formula  method  remark  base-10 logarithm of the forward reaction rate constant in s⁻¹ at 200 °C  base-10 logarithm of the forward reaction rate constant in s⁻¹ at 300 °C  base-10 logarithm of the forward reaction rate constant in s⁻¹ at 400 °C  log10 k<sub>b</sub> (s⁻¹ per site, unit coverages) at 300 °C
the reaction Ta((CH3)3CN)(N(CH3)2)2* → Ta((CH3)3CN)(N(CH3)2)* + N(CH3)2* on Si-terminated TaSi2(10-12)  harmonic transition-state theory on optB88-vdW//rev-vdW-DF2  the same calculation in rev-vdW-DF2 missed its lab check on barriers; the barrier may be too low, as DFT didn't follow the whole path  12.4  12.4  12.5  6.6